DFT results

r²SCAN on HSE06 geometries gives Ge on Si's site next to interstitial O in alpha-quartz SiO2 (P3221) (charge +1, spin 1/2, about C1 symmetry, nucleus: O with 1 O at 1.31 Å and 1 Si at 1.76 Å, part of the defect, 1.31 Å from the atom with the most spin) a quadrupole coupling eQVzz/h of ¹⁷O of -13.5 MHz and a net spin on the atom (in its Voronoi cell) of 0.435 electrons. HSE06 predicts that the O_i–Hf_In pair in InGaZnO4 (indium gallium zinc oxide) (#10) (Ga and Zn ordered in rows, charge +2, spin 1/2, on the In site with 6 O at a mean 2.19 Å, about Cs symmetry, nucleus: O with 1 Zn at 2.03 Å, 1 Hf at 2.17 Å and 2 In at 2.17 to 2.19 Å, 2.67 Å from the atom with the most spin, mean of 2 alike) (remark: the sign means little, as η is near 1) has a quadrupole coupling eQVzz/h of ¹⁷O of 0.52 MHz and a field-gradient asymmetry η of 0.99. r²SCAN on HSE06 geometries predicts that Co_Hf in monoclinic hafnium(IV) oxide (charge -2, spin 3/2, about C1 symmetry, nucleus: O with 2 Hf at 1.97 to 2.06 Å and 1 Co at 2.06 Å, 2.06 Å from the atom with the most spin) has a quadrupole coupling eQVzz/h of ¹⁷O of 0.59 MHz and a net spin on the atom (in its Voronoi cell) of 0.051 electrons. r²SCAN on HSE06 geometries predicts that the Vac_O–C_Al pair in alpha-aluminum(III) oxide (#167) (charge 0, spin 1/2, about C1 symmetry, nucleus: O with 3 Al at 1.76 to 1.84 Å, 2.75 Å from the atom with the most spin) (remark: this charge is never the stable one) has a quadrupole coupling eQVzz/h of ¹⁷O of 3.58 MHz and a net spin on the atom (in its Voronoi cell) of 0.021 electrons. r²SCAN on HSE06 geometries predicts that H_i in zircon-type hafnium(IV) silicate (charge 0, spin 1/2, about C2 symmetry, nucleus: O with 1 Si at 1.63 Å and 2 Hf at 2.12 to 2.26 Å, 2.49 Å from the atom with the most spin, mean of 2 alike) (remark: this charge is never the stable one; the sign means little, as η is near 1) has a quadrupole coupling eQVzz/h of ¹⁷O of -2.72 MHz.